DFT results

Calculations on CrCdRb2Cl6 in I4/mmm, tetragonal with HSE06 hybrid DFT yield a computed band gap of 1.95 eV.

Calculations on Y11Ir5O28 in P1 with HSE06 hybrid DFT yield a computed band gap of 0.35 eV.

With HSE06 hybrid DFT, we obtain for double perovskite TaLa2NaO6 a computed band gap of 5.70 eV.

Calculations on NpYCl6 in C2, monoclinic with HSE06 hybrid DFT yield a computed band gap of 3.58 eV.

With HSE06 hybrid DFT, we obtain for Bi3LiO4I2 in Amm2, orthorhombic a computed band gap of 2.68 eV.

Calculations on CePt4Ge12 in Im-3 with r2SCAN meta-GGA yield a computed band gap of 0.00 eV. Experiment gives CePt4Ge12 (Im-3) a band gap of 0 eV (filled skutterudite, a metal, no gap).

Calculations on RbK2VF6 in P21/c with HSE06 hybrid DFT yield a computed band gap of 3.75 eV.

Calculations on ThPr2S5 in Pnma, orthorhombic with HSE06 hybrid DFT (remark: 4f levels left out) yield a computed band gap of 2.22 eV.

Calculations on Pd2MgThGe2 in P-3m1, trigonal with r2SCAN meta-GGA yield a computed band gap of 0.00 eV.

With HSE06 hybrid DFT, we obtain for KBa2Br5 in Immm a computed band gap of 4.68 eV.

Calculations on aminophenazone (C13H17N3O) in P2_1, monoclinic with HSE06 hybrid DFT yield a computed band gap of 4.68 eV.

With HSE06 hybrid DFT, we obtain for zirconium dichloride (ZrCl2) in P-1, triclinic a computed band gap of 0.97 eV.